DFT results

Crystal & Space group & System & Theory & Remark & Result \\
\hline
AlSb & F-43m & W on Al's site & r2SCAN+rVV10 & - & Bader charge of the W atom (defect charge +1) 0.60 e; Bader charge of the W atom (defect charge 0) 0.51 e \\
monoclinic ZrO$_2$ & P2$_1$/c, #14 & tungsten interstitial ($\mathrm{W_{i}}$) & r2SCAN meta-GGA & - & Bader charge of the W atom (defect charge 0) 1.05 e \\
ScAl7N8 & Cm & W on Sc's site, an ordered alloy & r2SCAN meta-GGA & this charge state isn't settled & Bader charge of the W atom (defect charge -1) 1.03 e; Bader charge of the W atom (defect charge -2) 0.65 e \\
β-SiC & - & tungsten incorporated on the carbon sublattice ($\mathrm{W_{C}}$) & r2SCAN meta-GGA & - & Bader charge of the W atom (defect charge +4) 0.05 e; Bader charge of the W atom (defect charge +2) -0.57 e \\
monoclinic ordered In$_{0.125}$Al$_{0.875}$N & Cm, #8 & tungsten interstitial ($\mathrm{W_{i}}$), ordered phase of the alloy & r2SCAN meta-GGA & this charge state isn't settled & Bader charge of the W atom (defect charge +4) 1.64 e; Bader charge of the W atom (defect charge +3) 1.36 e \\
GaN & - & tungsten interstitial ($\mathrm{W_{i}}$) & r2SCAN meta-GGA & this charge state isn't settled & Bader charge of the W atom (defect charge +3) 1.55 e \\
ferroelectric LiNbO$_3$ & - & tungsten incorporated on the niobium sublattice ($\mathrm{W_{Nb}}$) & r2SCAN meta-GGA & - & Bader charge of the W atom (defect charge +1) 3.16 e; Bader charge of the W atom (defect charge 0) 3.03 e \\
cubic CeO$_2$ & - & tungsten interstitial ($\mathrm{W_{i}}$) & r2SCAN meta-GGA & - & Bader charge of the W atom (defect charge +6) 2.97 e; Bader charge of the W atom (defect charge +4) 2.44 e; Bader charge of the W atom (defect charge +3) 2.22 e; Bader charge of the W atom (defect charge +2) 1.99 e \\
cristobalite-like GeSe$_2$ & I$\bar{4}$2d, #122 & tungsten incorporated on the germanium sublattice ($\mathrm{W_{Ge}}$) & r2SCAN+rVV10 & this charge state isn't settled & Bader charge of the W atom (defect charge -2) 1.30 e \\
wurtzite AlN & P63mc & interstitial W & r2SCAN meta-GGA & - & Bader charge of the W atom (defect charge +1) 0.23 e; Bader charge of the W atom (defect charge 0) -0.42 e \\
monoclinic As$_2$Se$_3$ & - & tungsten interstitial ($\mathrm{W_{i}}$) & r2SCAN+rVV10 & - & Bader charge of the W atom (defect charge +3) 1.28 e; Bader charge of the W atom (defect charge +2) 1.25 e; Bader charge of the W atom (defect charge +1) 1.22 e; Bader charge of the W atom (defect charge 0) 1.17 e; Bader charge of the W atom (defect charge -2) 1.21 e \\